crystal, symmetry, system, method, remark, result
polar orthorhombic HfO2 (space group Pca2_1) with 6.25% of the cations replaced by La and 6.25% by Nb, -, "film orientation (001), biaxial strain -2%, alloy model: one Hf28La2Nb2O64 SQS, domain state: single, tensor axes: 1 = long axis, 3 = P direction from the fluorite reference", LDA, not checked against measurements, elastic constant C44 92 GPa; elastic constant C55 100 GPa; elastic constant C66 147 GPa
"Hf0.5Zr0.5O2 with the monoclinic P21/c structure, Fe acceptors on 18.8% of the cation sublattice, O-site vacancies (4.69%) providing charge compensation", -, "stress-free, Hf13Zr13Fe6O61 SQS supercell, one configuration", r2SCAN+rVV10, an electronic state is unsure, density 7.327 g/cm³; effective polar phonon frequency 340 cm-1
rhombohedral BaTiO3, R3m, As on Ti's site, HSE06, the host's gap is unsure; this method missed its lab check, transition level above valence band (+1/-1) 2.76 eV; transition level below conduction band (+1/-1) 1.53 eV
Si-terminated fluorite CoSi2(111) roughened by 0.25 monolayer of its own atoms on random lattice sites, -, "ensemble average of 2 samples, bulk truncated with the top layer 0.77 Å above the next (Co) layer, lateral cell area 147 Å²", LAK + Boltzmann transport, the same calculation in r2SCAN missed its lab check on pure metals, "diffuseness 1 - p of electron scattering (share of drift momentum lost, 0 if specular) 0.812; added resistivity times thickness per surface of a thick film 15.47 μΩ cm nm"
gas-phase reaction Nb((CH3)3CN)(N(CH3)2)3 → Nb((CH3)3CN)(N(CH3)2)2 + N(CH3)2, -, -, r2SCAN+rVV10//PBE0-D3(BJ), not checked against measurements, reaction enthalpy at 298 K 328.5 kJ/mol
cubic GaP, -, "gallium vacancy defect next to a phosphorus vacancy defect (VGa–VP), charge -1, spin 1/2, about Cs symmetry, nucleus: Ga with 4 P at 2.36 to 2.38 Å, 3.73 Å from the atom with the most spin, mean of 2 alike", r2SCAN on HSE06 geometries, this charge is never the stable one; the isotropic part lacks core polarization; in a test radical the isotropic part was over 25% off the all-electron value, isotropic ⁶⁹Ga hyperfine coupling a 40.4 MHz; axial ⁶⁹Ga hyperfine coupling b (A∥ = a + 2b) 2.18 MHz
"aminated monoclinic HfO2(001), with 3.8 bridging NH2 and 3.8 bridging OH per nm²", -, "band of the rock of NH2 bonded to two Hf (4 modes per cell), simulation cell of 1.1 nm²", PBEsol, "not checked against measurements; rough, from few k-points", "infrared intensity (per cell, summed over both in-plane directions) 95 km/mol"
ferroelectric LiNbO3, -, cerium substitutional on lithium (CeLi), r²SCAN, this charge state isn't settled, Bader charge of the Ce atom (defect charge +3) 2.40 e; Bader charge of the Ce atom (defect charge +2) 2.18 e; Bader charge of the Ce atom (defect charge +1) 2.20 e; Bader charge of the Ce atom (defect charge -2) 2.11 e
Ta2Si, I4/mcm, Ta_Si-V_Si pair, RPBE, not checked against measurements, binding energy (positive if they attract) (Si vacancy and Ta on Si's site) 0.86 eV
clean Cu(111), -, "TaCl5 adsorbed on a full inhibitor layer of butanethiol (bound by BuSH → C4H9S* + ½ H2; 6.1 per nm²), less one molecule per cell,, supercell area of 1.48 nm²", r2SCAN+rVV10, -, shortest distance from the molecule's Cl to an inhibitor's H 2.80 Å; height of the precursor's Ta above the undisturbed layer's top heavy atom 1.6 Å; net Bader charge of the adsorbed molecule -0.31 e
"orthorhombic Pca2_1 Hf0.5Zr0.5O2 doped with Ge on 3.12% of the cation sites, with uncompensated vacancies on 3.12% of the O sites", -, "stress-free, Zr16Hf15GeO62 SQS supercell, one configuration", r2SCAN+rVV10, -, mean Born effective charge of Ge 1.13 e; mean Born effective charge of Hf 5.26 e; mean Born effective charge of Zr 5.36 e; mean Born effective charge of O -2.67 e
4H-SiC, P63mc, "B on Si's site next to B on Si's site, 4H polytype, charge -1, spin 1/2, on the hexagonal site of Si and the hexagonal site of Si, about C1 symmetry", r2SCAN on HSE06 geometries, -, net spin on all the B atoms 0.03 electrons; net spin on all the C atoms 0.91 electrons; net spin on all the Si atoms 0.06 electrons